Relaxed structures from a DFT study of these cases:
- a bilayer of α-In2Se3-type In2S3 (fourfold side up) on α-In2Se3-type In2S3 (fourfold side down) in AbBcA BaCcB stacking; under a vertical pressure of 8 GPa, sites lettered from the bottom, anions in capitals
- a bilayer of α-In2Se3-type In2S3 (fourfold side up) on α-In2Se3-type In2S3 (fourfold side down) in AbBcA AcBbA stacking; under a vertical pressure of 8 GPa, sites lettered from the bottom, anions in capitals
- a bilayer of α-In2Se3-type In2S3 (fourfold side up) on α-In2Se3-type In2S3 (fourfold side down) sliding from AbBcA BaCcB to AbBcA CbAaC stacking; under a vertical pressure of 8 GPa, sites lettered from the bottom, anions in capitals

They can include metastable forms, forms that only their symmetry keeps from distorting, and reference structures, such as a clean host or a free molecule. Many lattices were held, and may come from another functional.

A free-standing sheet (4 In and 6 S atoms), relaxed in r2SCAN+rVV10 under a vertical pressure of 8 GPa:
10
Lattice="3.3495 -1.9338 0 3.3495 1.9338 0 0 0 30" pbc="T T F"
S 0 0 7.35
In 2.233 0 8.41
S 2.233 0 10.751
In 4.466 0 12.298
S 0 0 13.45
S 0 0 16.55
In 4.466 0 17.702
S 2.233 0 19.249
In 2.233 0 21.59
S 0 0 22.65

A free-standing sheet (4 In and 6 S atoms), relaxed in r2SCAN+rVV10 with the layers' lateral shift held under a vertical pressure of 8 GPa:
10
Lattice="3.3495 -1.9338 0 3.3495 1.9338 0 0 0 30" pbc="T T F"
S 0.192 0 7.825
In 2.444 0 8.887
S 2.119 0 11.209
In 4.319 0 12.759
S 6.556 0 13.903
S 2.062 0 16.253
In 6.546 0 17.384
S 4.054 0 19.087
In 2.041 0 20.791
S 6.51 0 21.904

A free-standing sheet (4 In and 6 S atoms), relaxed in r2SCAN+rVV10 under a vertical pressure of 8 GPa:
10
Lattice="3.3495 -1.9338 0 3.3495 1.9338 0 0 0 30" pbc="T T F"
S 0 0 7.73
In 2.233 0 8.79
S 2.233 0 11.131
In 4.466 0 12.678
S 0 0 13.821
S 2.233 0 16.174
In 0 0 17.324
S 4.466 0 18.87
In 4.466 0 21.211
S 2.233 0 22.271

A free-standing sheet (4 In and 6 S atoms), relaxed in r2SCAN+rVV10 with the layers' lateral shift held under a vertical pressure of 8 GPa:
10
Lattice="3.3495 -1.9338 0 3.3495 1.9338 0 0 0 30" pbc="T T F"
S 5.361 0 8.167
In 0.893 0 9.279
S 2.931 0 10.978
In 5.458 0 12.683
S 0.988 0 13.813
S 3.685 0 16.188
In 1.472 0 17.321
S 5.737 0 19.009
In 3.761 0 20.725
S 1.534 0 21.837

A free-standing sheet (4 In and 6 S atoms), relaxed in r2SCAN+rVV10 with the layers' lateral shift held under a vertical pressure of 8 GPa:
10
Lattice="3.3495 -1.9338 0 3.3495 1.9338 0 0 0 30" pbc="T T F"
S 5.4 0 8.134
In 0.93 0 9.246
S 2.931 0 10.954
In 5.422 0 12.65
S 0.948 0 13.783
S 4.297 0 16.217
In 2.073 0 17.35
S 6.281 0 19.046
In 4.279 0 20.754
S 2.05 0 21.866

A free-standing sheet (4 In and 6 S atoms), relaxed in rev-vdW-DF2 under a vertical pressure of 8 GPa:
10
Lattice="3.3693 -1.9453 0 3.3693 1.9453 0 0 0 31" pbc="T T F"
S 0 0 7.849
In 2.246 0 8.919
S 2.246 0 11.277
In 4.492 0 12.811
S 0 0 13.977
S 0 0 17.023
In 4.492 0 18.189
S 2.246 0 19.723
In 2.246 0 22.081
S 0 0 23.151

A free-standing sheet (4 In and 6 S atoms), relaxed in rev-vdW-DF2 with the layers' lateral shift held under a vertical pressure of 8 GPa:
10
Lattice="3.3693 -1.9453 0 3.3693 1.9453 0 0 0 31" pbc="T T F"
S 0.215 0 8.351
In 2.482 0 9.423
S 2.116 0 11.755
In 4.329 0 13.292
S 6.581 0 14.451
S 2.072 0 16.702
In 6.583 0 17.853
S 4.073 0 19.549
In 2.056 0 21.251
S 6.554 0 22.373

A free-standing sheet (4 In and 6 S atoms), relaxed in rev-vdW-DF2 under a vertical pressure of 8 GPa:
10
Lattice="3.3693 -1.9453 0 3.3693 1.9453 0 0 0 31" pbc="T T F"
S 0 0 8.245
In 2.246 0 9.315
S 2.246 0 11.673
In 4.492 0 13.205
S 0 0 14.365
S 2.246 0 16.626
In 0 0 17.797
S 4.492 0 19.329
In 4.492 0 21.687
S 2.246 0 22.757

A free-standing sheet (4 In and 6 S atoms), relaxed in rev-vdW-DF2 with the layers' lateral shift held under a vertical pressure of 8 GPa:
10
Lattice="3.3693 -1.9453 0 3.3693 1.9453 0 0 0 31" pbc="T T F"
S 5.393 0 8.706
In 0.899 0 9.827
S 2.949 0 11.523
In 5.488 0 13.218
S 0.995 0 14.366
S 3.706 0 16.631
In 1.48 0 17.787
S 5.773 0 19.464
In 3.782 0 21.178
S 1.543 0 22.299

A free-standing sheet (4 In and 6 S atoms), relaxed in rev-vdW-DF2 with the layers' lateral shift held under a vertical pressure of 8 GPa:
10
Lattice="3.3693 -1.9453 0 3.3693 1.9453 0 0 0 31" pbc="T T F"
S 5.432 0 8.667
In 0.935 0 9.788
S 2.946 0 11.494
In 5.455 0 13.181
S 0.955 0 14.337
S 4.325 0 16.663
In 2.085 0 17.819
S 6.315 0 19.506
In 4.304 0 21.212
S 2.063 0 22.333

A free-standing sheet (4 In and 6 S atoms), relaxed in optB86b-vdW under a vertical pressure of 8 GPa:
10
Lattice="3.3621 -1.9411 0 3.3621 1.9411 0 0 0 31" pbc="T T F"
S 0 0 7.841
In 2.241 0 8.916
S 2.241 0 11.272
In 4.483 0 12.807
S 0 0 13.977
S 0 0 17.023
In 4.483 0 18.193
S 2.241 0 19.728
In 2.241 0 22.084
S 0 0 23.159

A free-standing sheet (4 In and 6 S atoms), relaxed in optB86b-vdW with the layers' lateral shift held under a vertical pressure of 8 GPa:
10
Lattice="3.3621 -1.9411 0 3.3621 1.9411 0 0 0 31" pbc="T T F"
S 0.236 0 8.345
In 2.501 0 9.423
S 2.094 0 11.748
In 4.304 0 13.288
S 6.555 0 14.449
S 2.063 0 16.705
In 6.562 0 17.859
S 4.079 0 19.552
In 2.051 0 21.251
S 6.538 0 22.379

A free-standing sheet (4 In and 6 S atoms), relaxed in optB86b-vdW under a vertical pressure of 8 GPa:
10
Lattice="3.3621 -1.9411 0 3.3621 1.9411 0 0 0 31" pbc="T T F"
S 0 0 8.235
In 2.241 0 9.31
S 2.241 0 11.666
In 4.483 0 13.2
S 0 0 14.362
S 2.241 0 16.629
In 0 0 17.803
S 4.483 0 19.336
In 4.483 0 21.692
S 2.241 0 22.767

A free-standing sheet (4 In and 6 S atoms), relaxed in optB86b-vdW with the layers' lateral shift held under a vertical pressure of 8 GPa:
10
Lattice="3.3621 -1.9411 0 3.3621 1.9411 0 0 0 31" pbc="T T F"
S 5.378 0 8.698
In 0.894 0 9.825
S 2.951 0 11.518
In 5.474 0 13.212
S 0.992 0 14.364
S 3.697 0 16.635
In 1.473 0 17.794
S 5.775 0 19.47
In 3.77 0 21.179
S 1.535 0 22.306

A free-standing sheet (4 In and 6 S atoms), relaxed in optB86b-vdW with the layers' lateral shift held under a vertical pressure of 8 GPa:
10
Lattice="3.3621 -1.9411 0 3.3621 1.9411 0 0 0 31" pbc="T T F"
S 5.417 0 8.662
In 0.93 0 9.788
S 2.951 0 11.49
In 5.44 0 13.176
S 0.952 0 14.334
S 4.314 0 16.666
In 2.078 0 17.824
S 6.313 0 19.51
In 4.292 0 21.212
S 2.055 0 22.338

A free-standing sheet (4 In and 6 S atoms), relaxed in LDA under a vertical pressure of 8 GPa:
10
Lattice="3.3121 -1.9122 0 3.3121 1.9122 0 0 0 30" pbc="T T F"
S 0 0 7.431
In 2.208 0 8.496
S 2.208 0 10.827
In 4.416 0 12.336
S 0 0 13.499
S 0 0 16.501
In 4.416 0 17.664
S 2.208 0 19.173
In 2.208 0 21.504
S 0 0 22.569

A free-standing sheet (4 In and 6 S atoms), relaxed in LDA with the layers' lateral shift held under a vertical pressure of 8 GPa:
10
Lattice="3.3121 -1.9122 0 3.3121 1.9122 0 0 0 30" pbc="T T F"
S 0.199 0 7.937
In 2.425 0 9.003
S 2.088 0 11.312
In 4.266 0 12.824
S 6.478 0 13.982
S 2.039 0 16.174
In 6.469 0 17.323
S 4.02 0 18.994
In 2.014 0 20.668
S 6.435 0 21.783

A free-standing sheet (4 In and 6 S atoms), relaxed in LDA under a vertical pressure of 8 GPa:
10
Lattice="3.3121 -1.9122 0 3.3121 1.9122 0 0 0 30" pbc="T T F"
S 0 0 7.832
In 2.208 0 8.898
S 2.208 0 11.228
In 4.416 0 12.736
S 0 0 13.894
S 2.208 0 16.097
In 0 0 17.267
S 4.416 0 18.774
In 4.416 0 21.105
S 2.208 0 22.17

A free-standing sheet (4 In and 6 S atoms), relaxed in LDA with the layers' lateral shift held under a vertical pressure of 8 GPa:
10
Lattice="3.3121 -1.9122 0 3.3121 1.9122 0 0 0 30" pbc="T T F"
S 5.298 0 8.298
In 0.88 0 9.412
S 2.909 0 11.082
In 5.392 0 12.749
S 0.978 0 13.897
S 3.65 0 16.1
In 1.457 0 17.257
S 5.694 0 18.907
In 3.705 0 20.591
S 1.503 0 21.706

A free-standing sheet (4 In and 6 S atoms), relaxed in LDA with the layers' lateral shift held under a vertical pressure of 8 GPa:
10
Lattice="3.3121 -1.9122 0 3.3121 1.9122 0 0 0 30" pbc="T T F"
S 5.332 0 8.268
In 0.912 0 9.382
S 2.91 0 11.061
In 5.361 0 12.718
S 0.942 0 13.874
S 4.254 0 16.126
In 2.048 0 17.282
S 6.222 0 18.939
In 4.224 0 20.618
S 2.02 0 21.732

A free-standing sheet (4 In and 6 S atoms), relaxed in r2SCAN+rVV10 with the layers' lateral shift held under a vertical pressure of 8 GPa:
10
Lattice="3.3495 -1.9338 0 3.3495 1.9338 0 0 0 30" pbc="T T F"
S 5.378 -0.039 8.101
In 0.917 -0.019 9.217
S 2.984 -0.177 10.912
In 5.401 0.101 12.638
S 0.95 0.134 13.767
S 4.299 0.35 16.233
In 2.052 0.383 17.362
S 2.984 -1.273 19.088
In 4.267 0.502 20.783
S 2.028 0.522 21.899
